First-principles data

When Ir solute in W in Im-3m is calculated with PBEsol on r²SCAN geometries (remark: the same calculation in r2SCAN missed its lab check on differences between solutes), the equilibrium activation energy of diffusion by vacancies, from its most stable site is 4.36 eV. We ran RPBE on r²SCAN geometries on Be solute in Al in Fm-3m (remark: the same calculation in r2SCAN missed its lab check on differences between solutes) and found that its equilibrium activation energy of diffusion by vacancies, from its most stable site is 1.04 eV.